DFT results

formula; symmetry; case; functional; remark; result
I_S-doped wurtzite CdS (P63mc, 1.39% of S sites, 2.8×10²⁰ cm⁻³); -; periodic doping, neutral charge state, lattice vectors held at pristine r2SCAN+rVV10 values, SOC off; TASK on r2SCAN geometries; not checked against measurements; dopant scattering potential for electrons (rms matrix element times cell volume, between states 0.31 Å⁻¹ apart and 0.46 eV from the band edge) 160 eV Å³
solid Tb(bipy)(hfac)3; -; molecular crystal, SG P-1, 4 f.u./primitive cell, disordered structure treated as ordered; rev-vdW-DF2; "this method missed its lab check on differences between like compounds; this functional's sublimation energies depend on the pseudopotentials"; "static sublimation energy (no vibrations) 166.0 kJ/mol; sublimation enthalpy at 298 K (estimated as the static energy minus 2RT) 161.1 kJ/mol; energy to separate the crystal into unrelaxed molecules 181.8 kJ/mol; energy change of a free molecule on relaxing from its shape in the crystal -15.8 kJ/mol"
α-cristobalite SiO2(101) with 4.9 single silanols per nm²; -; band of the bend of OH bonded to Hf (2 modes per cell) at the reacting site before the step Hf-O-H* + Ti(OMe)4 → Hf-O-Ti(OMe)3* + MeOH (earlier: HfCl4 binds at O-H and loses Cl as HCl, then H2O replaces the grafted group's Cl with OH, releasing HCl (three times)), 1.6 nm² cell; r2SCAN+rVV10; "such values missed their lab check in r2SCAN+rVV10; less sure, as it couples to atoms that were held"; "harmonic wavenumber of the band's lowest mode 625 cm-1; harmonic wavenumber of the band's highest mode 653 cm-1"
Si0.5Ge0.5(100), with OH on each dimer's Si and H on its Ge, on alternate sides of the row; -; "Al atom (in C2H6Al; bonded to 2 C, and to O of the surface) of reacted AlMe3 (split into C2H7AlO (with OH from the slab, with no bond to the surface) and CH3 (on Si)), coverage 0.82 per nm²"; r2SCAN ΔSCF on r2SCAN+rVV10 geometries; "its lab check passed, but had no case like this; one random arrangement of the alloy; its calibration, in a metal, may not carry over; other products may be lower"; core-level Al 2p3/2 binding energy (from the vacuum level of the adsorbate-free surface, calibrated to one measured line) 77.82 eV
monoclinic Ga2O3; -; complex formed by a Mg-on-Ga substitution and a Hf-on-Ga substitution, charge +1, spin 1/2, on the Ga site with 6 O at a mean 2.00 Å and the Ga site with 6 O at a mean 2.00 Å, about C1 symmetry, nucleus: Hf with 6 O at 1.97 to 2.18 Å, part of the defect, 4.8 Å from the atom with the most spin; hybrid DFT (HSE06); the isotropic part lacks core polarization; "isotropic ¹⁷⁷Hf hyperfine coupling a -0.08 MHz; axial ¹⁷⁷Hf hyperfine coupling b (A∥ = a + 2b) 0.02 MHz"
Cu; Fm-3m; ordered alloy with sulfur at a site fraction x = 1/16 on the copper sublattice, neutral Cu15S cell with Im-3m symmetry, [110] tension, lateral contraction and shears free to relax; DFT (r2SCAN); -; strain energy (at 10% tensile strain) 22.3 meV/atom
a-InZnO (In:Zn = 1:1); -; "O atom (bonded to 2 In and 2 Zn; 3.30 Å from the defect) at an O vacancy with one H 4.1 Å away (charge -1; as H on metal; the missing O was bonded to 2 In and 2 Zn; the metals nearest to the vacant site are Zn at 1.6 Å, In at 1.8 Å, In at 2.5 Å, In at 3.1 Å and Zn at 3.3 Å)"; DFT (r2SCAN); "such values missed their lab check; a learned potential made the glass; metals trap two of the electrons, and in HSE06 such forms are almost never as stable as charge +1"; "quadrupole coupling C_Q of ¹⁷O -2.13 MHz; field-gradient asymmetry η 0.45"
β-ZrF4(100) with one added ZrF4 unit; -; reaction Zr* + F* + Hdmae(g) → Zr(dmae)* + HF(g) (dmae = 2-dimethylaminoethoxide) at the added Zr atom (originally bonded to 6 F), 1.54 nm² cell; RPBE//r2SCAN+rVV10; not checked against measurements; reaction energy of the ligand's uptake -0.38 eV